{"compound": "Rh in the Mo Σ17 (530)[001] symmetric tilt GB (bcc)", "system": "most stable site, one solute atom per 0.87 nm²", "method": "r2SCAN", "shortest Rh-Mo distance from the solute [Å]": 2.48, "Q_Bader(Rh solute) [e]": -1.03, "Voronoi volume of the Rh solute [Å³]": 16.0}